gas-phase abstraction Ir(acac)(CO)2 + F → Ir(CH3C(O)CHC(CH2)O)(CO)2 + HF, acac: acetylacetonate
functional: collision theory for hard spheres 5 Å across
remark: not checked against measurements; no saddle was found, and the real rate may be far lower
decadic logarithm of an upper limit on the reaction rate constant in cm³ per molecule per second at 100 °C in the high-pressure limit: -9.3
decadic logarithm of an upper limit on the reaction rate constant in cm³ per molecule per second at 200 °C in the high-pressure limit: -9.2
decadic logarithm of an upper limit on the reaction rate constant in cm³ per molecule per second at 300 °C in the high-pressure limit: -9.2
decadic logarithm of an upper limit on the reaction rate constant in cm³ per molecule per second at 400 °C in the high-pressure limit: -9.2

Si₀.₅Ge₀.₅(100)-2×1 with 1 ML of H (one on every dimer atom), Ga atom (in C2H6Ga; bonded to 2 C, and to Si of the surface) of the adsorbed product of the step Si-H* + GaMe3 → Si-GaMe2* + CH4, coverage 0.82 per nm²
functional: PBEsol ΔSCF on r2SCAN+rVV10 geometries
remark: its lab check passed, but had no case like this; one random arrangement of the alloy; its calibration, in a metal, may not carry over; the product may have lower forms
Ga 2p3/2 binding energy (referenced to the vacuum level of the adsorbate-free surface, calibrated to one measured line): 1121.58 eV

ZrF₄(AsH₃)⁻(g, loose complex) → ZrF₃(AsH₃)⁻(g, loose complex) + F(g)
functional: ωB97M-V//ωB97X-D3(BJ)
remark: not checked against measurements
ΔE_diss(0 K): 6.30 eV

[VO(SO₄)(H₂O)₄]⁰(aq), distorted octahedral, doublet, ligand bound by 1 sulfuryl O; ligand, in any protonation state: sulfate
functional: ωB97M-V/SMD//B3LYP-D4 with no outer waters
V charge in Knizia's intrinsic atomic orbital scheme: 1.43 e
IAO charge on the SO₄ ligand: -1.49 e
average H2O ligand charge (IAO): 0.14 e
IAO charge q(O) of the oxo group: -0.50 e
most positive IAO partial charge among the hydrogen atoms: 0.449 e
spin population on V: 1.13